{"formula": "CoPd3Ni2", "sg": "C2/m", "case": "-1.5% uniaxial strain along [001]", "xc": "EAM (force field)", "strain energy per atom [meV/atom]": 1.428, "applied uniaxial stress (σ > 0 for tension) [GPa]": -2.281}
{"formula": "Ge3C", "sg": "C2/m", "case": "-2% biaxial strain in the (010) plane", "xc": "SevenNet-0 (machine-learned potential)", "strain energy per atom [meV/atom]": 3.297, "average in-plane stress (σ_xx + σ_yy)/2 (tensile > 0) [GPa]": -1.548}
{"formula": "Hf5N5O2", "sg": "C2/m", "case": "-0.5% uniaxial strain along [010]", "xc": "MACE-MPA-0 (machine-learned potential)", "strain energy per atom [meV/atom]": 0.369, "applied uniaxial stress (σ > 0 for tension) [GPa]": -2.037}
{"formula": "SC16 gallium arsenide", "sg": "Pa-3", "case": "+3% biaxial strain in the (111) plane, other dimensions held", "xc": "Tersoff (force field)", "strain energy per atom [meV/atom]": 13.65, "average in-plane stress (σ_xx + σ_yy)/2 (tensile > 0) [GPa]": 4.236}
{"formula": "Al4NbRu5", "sg": "P4/m", "case": "+3% shear strain between [110] and [001]", "xc": "CHGNet 0.3.0 (machine-learned potential)", "strain energy per atom [meV/atom]": 1.762, "shear stress component [GPa]": 1.344}
{"formula": "SnSi3Ge4", "sg": "Pmm2", "case": "-4.5% biaxial strain in the (001) plane, other dimensions held", "xc": "GFN1-xTB (tight binding)", "strain energy per atom [meV/atom]": 57.78, "average in-plane stress (σ_xx + σ_yy)/2 (tensile > 0) [GPa]": -9.448}
{"formula": "WMoS4", "case": "isolated sheet, +3% uniaxial strain in its plane, at right angles to a shortest lattice vector, other dimensions held", "xc": "GFN1-xTB (tight binding)", "strain energy per atom [meV/atom]": 7.866, "uniaxial stress as force per unit width (positive for tension) [N/m]": 2.673}
{"formula": "Ir2PtCuAl8", "sg": "C222", "case": "+2.4% uniaxial strain along [001]", "xc": "MACE-MPA-0 (machine-learned potential)", "strain energy per atom [meV/atom]": 5.100, "applied uniaxial stress (σ > 0 for tension) [GPa]": 4.324}
{"formula": "Ca2Pb3Sn3", "sg": "P-4m2", "case": "+1.5% biaxial strain in the (001) plane", "xc": "PET-OMAD-S (machine-learned potential)", "strain energy per atom [meV/atom]": 1.814, "average in-plane stress (σ_xx + σ_yy)/2 (tensile > 0) [GPa]": 0.679}
{"formula": "Mo2SSe3", "case": "sheet, +2% uniaxial strain along a shortest lattice vector", "xc": "RPBE", "strain energy per atom [meV/atom]": 3.642, "uniaxial stress as force per unit width (positive for tension) [N/m]": 1.887}
{"formula": "YPt2Ga2", "sg": "I4/mmm", "case": "-4.5% biaxial strain in the (110) plane, other dimensions held", "xc": "PBE", "remark": "doubtful", "strain energy per atom [meV/atom]": 79.91}
{"formula": "Ruddlesden–Popper Li2SrNb2O7", "sg": "I4/mmm", "case": "+3% biaxial strain in the (001) plane, other dimensions held", "xc": "PBEsol", "strain energy per atom [meV/atom]": 24.78, "average in-plane stress (σ_xx + σ_yy)/2 (tensile > 0) [GPa]": 10.96}
{"formula": "GeSiO4", "sg": "Cmmm", "case": "-2% uniaxial strain along [100]", "xc": "LDA", "strain energy per atom [meV/atom]": 6.070, "applied uniaxial stress (σ > 0 for tension) [GPa]": -11.35}
{"formula": "WMoS3Se", "sg": "P3m1", "case": "-1.6% biaxial strain in the (0001) plane", "xc": "GFN1-xTB (tight binding)", "remark": "doubtful: it relaxed to a cell whose proportions differ from the given one's by over 8%", "strain energy per atom [meV/atom]": 5.949, "average in-plane stress (σ_xx + σ_yy)/2 (tensile > 0) [GPa]": -3.456}
{"formula": "Na2TaNbO6", "sg": "R3", "case": "+0.75% shear strain between [1-100] and [0001]", "xc": "PBEsol", "strain energy per atom [meV/atom]": 0.058, "shear stress component [GPa]": 0.205}
{"formula": "Zr2WSiO8", "sg": "R3m", "case": "+0.75% uniaxial strain along [0001]", "xc": "MACE-MPA-0 (machine-learned potential)", "strain energy per atom [meV/atom]": 0.217, "applied uniaxial stress (σ > 0 for tension) [GPa]": 0.354}
{"formula": "orthorhombic lanthanum tantalate", "case": "+3% biaxial strain in the (001) plane", "xc": "PBE", "strain energy per atom [meV/atom]": 16.29, "average in-plane stress (σ_xx + σ_yy)/2 (tensile > 0) [GPa]": 6.281}
{"formula": "Ba2TiPbO6", "sg": "Amm2", "case": "+3% biaxial strain in the (001) plane, other dimensions held", "xc": "SevenNet-0 (machine-learned potential)", "strain energy per atom [meV/atom]": 19.31, "average in-plane stress (σ_xx + σ_yy)/2 (tensile > 0) [GPa]": 6.217}
{"formula": "half-Heusler DyPtBi", "case": "+2.4% biaxial strain in the (001) plane", "xc": "MACE-MPA-0 (machine-learned potential)", "strain energy per atom [meV/atom]": 13.90, "average in-plane stress (σ_xx + σ_yy)/2 (tensile > 0) [GPa]": 3.514}
{"formula": "monoclinic potassium hexachlorostannate", "case": "+1.6% biaxial strain in the (010) plane", "xc": "PET-OMat-S (machine-learned potential)", "strain energy per atom [meV/atom]": 0.543, "average in-plane stress (σ_xx + σ_yy)/2 (tensile > 0) [GPa]": 0.176}
{"formula": "Zr2Fe3Ga", "sg": "P6_3/mmc", "case": "+2.4% biaxial strain in the (10-10) plane", "xc": "SevenNet-l3i5 (machine-learned potential)", "strain energy per atom [meV/atom]": 10.37, "average in-plane stress (σ_xx + σ_yy)/2 (tensile > 0) [GPa]": 4.487}
{"formula": "WSTe", "sg": "P-3m1", "case": "-0.75% biaxial strain in the (0001) plane", "xc": "LDA", "strain energy per atom [meV/atom]": 1.822, "average in-plane stress (σ_xx + σ_yy)/2 (tensile > 0) [GPa]": -1.814}
{"formula": "thulium vanadate", "sg": "I4_1/amd", "case": "+1% uniaxial strain along [110]", "xc": "PET-OMat-S (machine-learned potential)", "strain energy per atom [meV/atom]": 0.330, "applied uniaxial stress (σ > 0 for tension) [GPa]": 0.784}
{"formula": "beta-tridymite SiO2", "sg": "P63/mmc", "case": "-3% uniaxial strain along [1-100]", "xc": "LDA", "strain energy per atom [meV/atom]": 6.904, "applied uniaxial stress (σ > 0 for tension) [GPa]": -4.275}
{"formula": "Co3Ni2Si10", "sg": "C2/m", "case": "+1.5% shear strain between [010] and [001]", "xc": "PET-OMat-S (machine-learned potential)", "strain energy per atom [meV/atom]": 0.441, "shear stress component [GPa]": 0.741}
{"formula": "ScInN2", "sg": "P4/mmm", "case": "+3.6% uniaxial strain along [110], other dimensions held", "xc": "PET-OMat-S (machine-learned potential)", "strain energy per atom [meV/atom]": 13.25, "applied uniaxial stress (σ > 0 for tension) [GPa]": 8.818}
{"formula": "HgZn2SeTe2", "sg": "P3m1", "case": "+1.5% biaxial strain in the (10-10) plane", "xc": "PET-OMAD-S (machine-learned potential)", "strain energy per atom [meV/atom]": 3.244, "average in-plane stress (σ_xx + σ_yy)/2 (tensile > 0) [GPa]": 1.200}
{"formula": "CuAu-ordered Ga2PAs", "sg": "P-4m2", "case": "-1% biaxial strain in the (100) plane", "xc": "LDA", "strain energy per atom [meV/atom]": 2.345, "average in-plane stress (σ_xx + σ_yy)/2 (tensile > 0) [GPa]": -1.824}
{"formula": "sodium octafluoroprotactinate(V)", "sg": "I4/mmm", "case": "+2.4% uniaxial strain along [001]", "xc": "r2SCAN", "strain energy per atom [meV/atom]": 2.165, "applied uniaxial stress (σ > 0 for tension) [GPa]": 2.151}
{"formula": "GeSSe", "case": "isolated sheet, -1.6% biaxial strain in its plane", "xc": "PBEsol", "strain energy per atom [meV/atom]": 5.762}
{"formula": "Ag2CuSn", "sg": "Pmm2", "case": "-1% uniaxial strain along [001]", "xc": "PET-OMat-S (machine-learned potential)", "strain energy per atom [meV/atom]": 0.128, "applied uniaxial stress (σ > 0 for tension) [GPa]": -0.287}
{"formula": "Cs2PdF6", "sg": "Fm-3m", "case": "-2% uniaxial strain along [111]", "xc": "r2SCAN", "strain energy per atom [meV/atom]": 0.746, "applied uniaxial stress (σ > 0 for tension) [GPa]": -0.422}